DFT results

PbPtSe2 (P-3m1) by HSE06 => magnetization M 0.0 μB/atom